| crystal | system | theory | remark | intrinsic activation energy of the surface step, from the adsorbed reactant [eV] |
|---|---|---|---|---|
| the reaction Rh(acac)(cod)* → Rh(cod)* + acac* on Rh(211) precovered with 7.9 NH per nm² | 1.78 nm² cell, acac: acetylacetonate, cod: 1,5-cyclooctadiene | rev-vdW-DF2 | this method missed its lab check on clean surfaces' barriers | 0.98 |